{"compound": "B2AsSb", "space_group": "No. 160", "system": "+1.5% uniaxial strain parallel to [1-100]", "method": "HSE12s", "calculated smallest direct gap [eV]": 1.885}
{"compound": "Mg3CdO4", "space_group": "Cmmm", "method": "HSE06 hybrid DFT", "calculated smallest direct gap [eV]": 4.096}
{"compound": "RbK2ScCl6", "space_group": "R-3", "system": "+1% uniaxial strain along [11-20]", "method": "r2SCAN+D3(BJ)", "calculated smallest direct gap [eV]": 4.714}
{"compound": "Y2H2SeS3", "space_group": "No. 6", "system": "+1.5% uniaxial strain parallel to [010]", "method": "DD-r2SCANH", "calculated smallest direct gap [eV]": 4.048}
{"compound": "Cs2Rb2CdP2", "space_group": "R-3m", "method": "DD-r2SCANH", "calculated smallest direct gap [eV]": 2.032}
{"compound": "Mg3Zn2S5", "space_group": "I-4m2", "method": "DFT-LDA", "calculated smallest direct gap [eV]": 2.518}
{"compound": "BaMgSF2", "space_group": "No. 99", "method": "HSE06 hybrid DFT", "calculated smallest direct gap [eV]": 4.477}
{"compound": "MgZnTe2", "space_group": "R3m", "system": "+1.5% biaxial strain in the (0001) plane, other dimensions held", "method": "HSE06 hybrid DFT", "calculated smallest direct gap [eV]": 2.126}
{"compound": "cubic Mg2Ge", "method": "LDA (VWN)", "remark": "doubtful: the gap is so narrow that the bands may be crossed or inverted", "calculated smallest direct gap [eV]": 0.982, "measured": "smallest direct gap = 1.64 eV"}
{"compound": "GaAl3N2P2", "space_group": "Pm", "system": "+3% uniaxial strain along [001]", "method": "HSE06 hybrid DFT", "calculated smallest direct gap [eV]": 1.469}
{"compound": "RbICl", "space_group": "P1", "system": "on the lattice of KICl", "method": "HSE06 hybrid DFT", "calculated smallest direct gap [eV]": 2.959}
{"compound": "MgHg2Be2S5", "space_group": "No. 44", "method": "HSE06 hybrid DFT", "calculated smallest direct gap [eV]": 1.793}
{"compound": "CaCd2As2", "space_group": "No. 164", "method": "evGW0@r2SCAN", "calculated smallest direct gap [eV]": 0.974}
{"compound": "Ga3VO7", "space_group": "R3m", "system": "+2% biaxial strain in the (11-20) plane", "method": "sX-LDA", "calculated smallest direct gap [eV]": 4.948}
{"compound": "Pb3ZnSTe3", "space_group": "No. 160", "method": "GW (G0W0 from HSE06)", "calculated smallest direct gap [eV]": 1.729}
{"compound": "Sc2BiSbO8", "space_group": "No. 71", "method": "DFT (PBEsol)", "calculated smallest direct gap [eV]": 0.548}
{"compound": "Li2PbCl4", "space_group": "No. 12", "method": "DD-RSH-CAM+SOC", "calculated smallest direct gap [eV]": 6.037}
{"compound": "HgZn4Se4Te", "space_group": "No. 44", "method": "DFT (PBEsol)", "calculated smallest direct gap [eV]": 0.431}
{"compound": "rock-salt MgO", "system": "-2% uniaxial strain parallel to [001]", "method": "CAM-B3LYP", "calculated smallest direct gap [eV]": 10.06, "measured": "unstrained MgO (Fm-3m): band gap = 7.8 eV (direct)"}
{"compound": "Zn2P2O7", "space_group": "C2/c", "method": "DD-RSH-CAM+SOC", "calculated smallest direct gap [eV]": 8.559}
{"compound": "Cs2CdS2", "space_group": "No. 72", "system": "(010) in-plane biaxial strain of +1.6%", "method": "r2SCAN50", "calculated smallest direct gap [eV]": 5.594}
{"compound": "Be2Mg2SeTe3", "space_group": "No. 115", "system": "lattice fixed to that of Be2Mg2STe3", "method": "DD-RSH-CAM", "calculated smallest direct gap [eV]": 3.129}
{"compound": "Rb2Li2CaZnSe4", "space_group": "No. 21", "system": "[010], [001] shear strain component = +1.12%", "method": "r2SCAN meta-GGA", "calculated smallest direct gap [eV]": 2.905}
{"compound": "Hg2Cd3S4Se", "space_group": "No. 160", "method": "TPSSh", "calculated smallest direct gap [eV]": 0.629}
{"compound": "1:2 ordered perovskite Ba3CaTa2O9", "method": "HSE06 hybrid DFT", "calculated smallest direct gap [eV]": 4.989}
{"compound": "PtClBr3", "space_group": "No. 9", "method": "rVV10", "calculated smallest direct gap [eV]": 0.903}
{"compound": "BaZn2O3", "space_group": "No. 71", "system": "lattice fixed to that of SrZn2O3", "method": "r2SCAN meta-GGA", "calculated smallest direct gap [eV]": 2.715}
{"compound": "CdAlAsSe", "space_group": "No. 160", "method": "DFT (PBEsol)", "calculated smallest direct gap [eV]": 1.031}
{"compound": "K2Li2Cd2Se3S", "space_group": "No. 5", "system": "lattice fixed to that of Rb2Li2Cd2Se3S", "method": "HISS+SOC", "calculated smallest direct gap [eV]": 2.756}
{"compound": "In3Ga3AlAs7", "space_group": "No. 160", "system": "lattice fixed to that of In3Ga3AlP7", "method": "DFT-LDA", "calculated smallest direct gap [eV]": 0.289}
{"compound": "Cd6Se2TeS3", "space_group": "No. 1", "method": "DFT (PBEsol)", "calculated smallest direct gap [eV]": 0.596}
{"compound": "Cu4SnGeS6", "space_group": "Cm", "method": "HSEsol", "calculated smallest direct gap [eV]": 0.557}